| compound | space group | system | theory | remark | result |
|---|---|---|---|---|---|
| α-Al2O3 | R-3c | Mo(Al) defect, spin-1/2 center with charge +2 and roughly C1 symmetry | r2SCAN on HSE06 geometries | - | spin population summed over all Al atoms 0.02 electrons; spin population summed over all Mo atoms 0.78 electrons; spin population summed over all O atoms 0.20 electrons |
| AlN | - | nearest-neighbor Hf(Al)–N(i) pair, spin-1/2 center with charge +1 and roughly C1 symmetry | DD-PBE0 on HSE06 geometries | - | spin population summed over all Al atoms 0.07 electrons; spin population summed over all Hf atoms -0.01 electrons; spin population summed over all N atoms 0.94 electrons |
| ordered Hf0.5Zr0.5O2 | Pc | nearest-neighbor Al(Hf)–N(O) pair, polar orthorhombic, layer-by-layer Hf/Zr ordering on (001), defect charge +3, total spin 1/2, O site (nearest neighbors: 2 Hf + 1 Zr, avg. 2.11 Å), defect point group ≈ C1 | r2SCAN on HSE06 geometries | - | spin population summed over all Al atoms 0.01 electrons; spin population summed over all Hf atoms 0.00 electrons; spin population summed over all N atoms 0.56 electrons; spin population summed over all O atoms 0.40 electrons; spin population summed over all Zr atoms 0.02 electrons |
| ferroelectric orthorhombic HfO2 | - | nearest-neighbor Al(Hf)–Si(Hf) pair, spin-1/2 center with charge 0 and roughly C1 symmetry | hybrid DFT (HSE06) | a lower, rearranged state exists; the electron may be partly the host's own | spin population summed over all Al atoms -0.01 electrons; spin population summed over all Hf atoms -0.01 electrons; spin population summed over all O atoms 1.03 electrons; spin population summed over all Si atoms 0.00 electrons |
| monoclinic ZrO2 | - | nearest-neighbor Al(Zr)–Si(Zr) pair, spin-1/2 center with charge 0 and roughly C1 symmetry | r2SCAN on HSE06 geometries | a lower, rearranged state exists | spin population summed over all Al atoms 0.00 electrons; spin population summed over all O atoms 1.02 electrons; spin population summed over all Si atoms -0.01 electrons; spin population summed over all Zr atoms -0.02 electrons |